Calculated properties

gaseous SeMe(SMe) (name: (methanethiolato)(methyl)selenium) was studied in binary-encounter-Bethe (BEB) theory on G0W0 levels//ωB97X-D3(BJ) (remark: not checked against measurements), where its ionization rate constant K_iz for Maxwellian electrons at T_e = 2 eV equals 7.6e-16 m³/s, its ionization rate constant K_iz for Maxwellian electrons at T_e = 3 eV equals 5e-15 m³/s, its ionization rate constant K_iz for Maxwellian electrons at T_e = 5 eV equals 2.7e-14 m³/s and its ionization rate constant K_iz for Maxwellian electrons at T_e = 10 eV equals 1.2e-13 m³/s.
Within binary-encounter-Bethe (BEB) theory on G0W0 levels//ωB97X-D3(BJ), gaseous ClO (name: chlorine monoxide) (remark: not checked against measurements) is found to have an ionization rate constant K_iz for Maxwellian electrons at T_e = 2 eV of 5.7e-17 m³/s, an ionization rate constant K_iz for Maxwellian electrons at T_e = 3 eV of 5.8e-16 m³/s, an ionization rate constant K_iz for Maxwellian electrons at T_e = 5 eV of 4.5e-15 m³/s and an ionization rate constant K_iz for Maxwellian electrons at T_e = 10 eV of 2.7e-14 m³/s.